Q: What does r2SCAN+rVV10 give for trigonal MnHg2Te3 in P3m1, No. 156?
A: The electron effective mass in the ab plane is 0.044 m₀ and the electron effective mass along [001] is 0.093 m₀.

Q: What does r2SCAN+rVV10 give for monoclinic UKBr6 in Cc, No. 9?
A: The electron effective mass at 7° from the normal to the bc plane is 3.2 m₀ and the electron mass 7° off the c-axis is 31 m₀.

Q: What does DFT (r2SCAN) give for triclinic CsH3Se2O6 in P1, No. 1?
A: The electron effective mass at 16° from [1−10] is 2.2 m₀, the electron effective mass at 13° from [110] is 2.9 m₀ and the electron mass 5° off the c-axis is 4.8 m₀.

Task: estimate the r2SCAN+rVV10 result for triclinic C11H10Cl2N2NiO in P-1, No. 2.
Answer: me*[100] 4.9 m₀

Q: What does r2SCAN+U+rVV10 give for monoclinic WFrCl6 in C2/c, No. 15?
A: The me*[100] is 3.0 m₀ and the electron m* (∥ b) is 4.6 m₀.

Task: estimate the r2SCAN+U+rVV10 result for Cs3RbV2Br9 in C2/m.
Answer: electron effective mass at 15° from [101] 22 m₀

Task: estimate the DFT (r2SCAN) result for trigonal Mo2ScTlO8 in P-3m1, No. 164.
Answer: electron effective mass in the ab plane 1.0 m₀ and electron effective mass along [001] 14 m₀

Task: estimate the DFT (r2SCAN) result for 33R-silicon carbide.
Answer: electron effective mass in the ab plane 0.35 m₀ and electron effective mass along [001] 2.3 m₀
When SiC (6H, P63mc) is measured, the electron mass is 0.42 m_e (in the basal plane, 300 K, average perpendicular to c) and the electron mass is 2 m_e (along c, 298 K).

Q: What does r2SCAN+rVV10 give for monoclinic Tl3RbBr6 in P2_1/c, No. 14?
A: The electron effective mass at 5° from the normal to the bc plane is 6.4 m₀, the electron m* (∥ b) is 6.7 m₀ and the electron mass 5° off the c-axis is 6.9 m₀.

Task: estimate the DFT (r2SCAN) result for monoclinic ScLa2TlO6 in P2_1/c, No. 14.
Answer: electron m* (∥ b) 0.85 m₀, electron mass 7° off the c-axis 0.95 m₀ and electron effective mass at 7° from the normal to the bc plane 1.3 m₀

Task: estimate the r2SCAN+rVV10 result for triclinic Ga6CuSb7Te8Cl24 in P-1, No. 2.
Answer: electron mass 11° off the c-axis 1.9 m₀, conduction-band effective mass 14° off the ac-plane normal 5.6 m₀ and electron effective mass along a direction 24° from [100] 13 m₀

Task: estimate the r2SCAN+rVV10 result for monoclinic GaInAg2Te2Se2 in C2, No. 5.
Answer: electron m* (∥ b) 0.085 m₀, electron mass 2° off the c-axis 0.085 m₀ and electron effective mass at 2° from the normal to the bc plane 0.10 m₀